Simulation summary

Within DFT-r2SCAN, rhombohedral Sr2CaPd2Pt7 (space group R-3m) is found to have a magnitude of C_Q(Ca) of 2.64 MHz, a highest Ca NQR frequency of 0.566 MHz, a V_zz at the Pd nucleus of -5.35 ×10²¹ V/m², a η of the EFG at Pd of 0.00, a magnitude of C_Q(Pd) of 85.4 MHz and a highest Pd NQR frequency of 25.6 MHz.
Within DFT-r2SCAN, tetragonal TiNb2Ga4 (space group I4/mmm) is found to have a magnitude of C_Q(Nb) of 70.5 MHz, a highest Nb NQR frequency of 11.8 MHz, a V_zz at the Ga nucleus of -9.58 ×10²¹ V/m², a η of the EFG at Ga of 0.09, a magnitude of C_Q(Ga) of 39.6 MHz and a highest Ga NQR frequency of 19.8 MHz.
Within DFT-r2SCAN, chalcopyrite copper gallium sulfide is found to have a magnitude of C_Q(Ga) of 1.76 MHz, a highest Ga NQR frequency of 0.882 MHz, a V_zz at the S nucleus of -7.37 ×10²¹ V/m², a η of the EFG at S of 0.83, a magnitude of C_Q(S) of 12.4 MHz and a highest S NQR frequency of 6.85 MHz.
Within DFT-r2SCAN, tetragonal LiThAsO (space group P4/nmm) is found to have a magnitude of C_Q(Th) of 1726 MHz, a highest Th NQR frequency of 518 MHz, a V_zz at the As nucleus of 0.74 ×10²¹ V/m², a η of the EFG at As of 0.00, a magnitude of C_Q(As) of 5.60 MHz and a highest As NQR frequency of 2.80 MHz.
Within DFT-r2SCAN, trigonal SrYIO6 (space group P-31c) is found to have a magnitude of C_Q(O) of 8.64 MHz and a highest O NQR frequency of 2.59 MHz.
Within DFT-r2SCAN, rhombohedral Sc4PdZnAl2 (space group R-3m) is found to have a magnitude of C_Q(Zn) of 1.65 MHz, a highest Zn NQR frequency of 0.494 MHz, a V_zz at the Al nucleus of -0.05 ×10²¹ V/m², a η of the EFG at Al of 0.00, a magnitude of C_Q(Al) of 0.160 MHz and a highest Al NQR frequency of 0.048 MHz.
tetragonal BaCoSn3 (space group I4mm) was studied in DFT-r2SCAN, where its magnitude of C_Q(Co) equals 9.53 MHz and its highest Co NQR frequency equals 2.04 MHz.
monoclinic manganese chromate (space group P2/c) was studied in r2SCAN+U, where its magnitude of C_Q(Cr) equals 21.2 MHz and its highest Cr NQR frequency equals 10.8 MHz.
Within DFT-r2SCAN, BaSr2WO6 (space group P21/c) is found to have a magnitude of C_Q(Sr) of 48.7 MHz, a highest Sr NQR frequency of 7.58 MHz, a V_zz at the W nucleus of -6.98 ×10²¹ V/m² and a η of the EFG at W of 0.93.
hexagonal La2Pt2GeAs (space group P-6m2) was studied in DFT-r2SCAN, where its magnitude of C_Q(As) equals 106 MHz and its highest As NQR frequency equals 52.8 MHz.
Ca2Ir4AlGe3 (space group P-4m2) was studied in DFT-r2SCAN, where its magnitude of C_Q(Al) equals 3.03 MHz and its highest Al NQR frequency equals 0.908 MHz.
Within r2SCAN+rVV10, triclinic Ta2OTe4Br10 (space group P-1) is found to have a magnitude of C_Q(O) of 0.892 MHz and a highest O NQR frequency of 0.254 MHz.
orthorhombic TaNiGe (space group Pnma) was studied in DFT-r2SCAN, where its magnitude of C_Q(Ni) equals 8.43 MHz, its highest Ni NQR frequency equals 4.36 MHz, its V_zz at the Ge nucleus equals 4.64 ×10²¹ V/m², its η of the EFG at Ge equals 0.02, its magnitude of C_Q(Ge) equals 22.0 MHz and its highest Ge NQR frequency equals 3.67 MHz.
orthorhombic TaCrGa (space group Imma) was studied in DFT-r2SCAN, where its magnitude of C_Q(Cr) equals 6.80 MHz, its highest Cr NQR frequency equals 3.45 MHz, its V_zz at the Ga nucleus equals 6.71 ×10²¹ V/m², its η of the EFG at Ga equals 0.69, its magnitude of C_Q(Ga) equals 27.7 MHz and its highest Ga NQR frequency equals 14.9 MHz.
Na2SrIrO4 (space group I-4m2) was studied in DFT-r2SCAN, where its magnitude of C_Q(O) equals 3.71 MHz and its highest O NQR frequency equals 1.11 MHz.
Within DFT-r2SCAN, orthorhombic NaLa2GaS5 (space group Cmc2_1) is found to have a magnitude of C_Q(Ga) of 2.83 MHz and a highest Ga NQR frequency of 1.44 MHz.
orthorhombic KMgGaF6 (space group Imma) was studied in DFT-r2SCAN, where its magnitude of C_Q(Mg) equals 6.87 MHz, its highest Mg NQR frequency equals 2.04 MHz, its V_zz at the Ga nucleus equals 4.60 ×10²¹ V/m², its η of the EFG at Ga equals 0.23, its magnitude of C_Q(Ga) equals 19.0 MHz and its highest Ga NQR frequency equals 9.59 MHz.
orthorhombic NbNiCu (space group Immm) was studied in DFT-r2SCAN, where its magnitude of C_Q(Ni) equals 4.91 MHz, its highest Ni NQR frequency equals 2.65 MHz, its V_zz at the Cu nucleus equals 1.93 ×10²¹ V/m², its η of the EFG at Cu equals 0.60, its magnitude of C_Q(Cu) equals 10.3 MHz and its highest Cu NQR frequency equals 5.44 MHz.
monoclinic C13H13NO3S (space group P2_1) was studied in r2SCAN+rVV10, where its magnitude of C_Q(S) equals 3.96 MHz and its highest S NQR frequency equals 2.02 MHz.
Within DFT-r2SCAN, rhombohedral LaScNi2 (space group R-3m) is found to have a magnitude of C_Q(Sc) of 33.9 MHz, a highest Sc NQR frequency of 7.26 MHz, a V_zz at the Ni nucleus of 1.90 ×10²¹ V/m², a η of the EFG at Ni of 0.00, a magnitude of C_Q(Ni) of 7.43 MHz and a highest Ni NQR frequency of 3.72 MHz.
Within DFT-r2SCAN, tetragonal Sr2ZnAl7 (space group P-4m2) is found to have a magnitude of C_Q(Zn) of 10.5 MHz and a highest Zn NQR frequency of 3.16 MHz.
tetragonal Cs2TeI4Cl2 (space group I4/mmm) was studied in r2SCAN+rVV10, where its magnitude of C_Q(Cl) equals 34.0 MHz and its highest Cl NQR frequency equals 17.0 MHz.
Within DFT-r2SCAN, trigonal K3Na2BiF9 (space group P-3m1) is found to have a magnitude of C_Q(Bi) of 68.9 MHz and a highest Bi NQR frequency of 11.5 MHz.
Within DFT-r2SCAN, Mg2Cu5Ga4 (space group Fmmm) is found to have a magnitude of C_Q(Ga) of 34.9 MHz and a highest Ga NQR frequency of 17.7 MHz.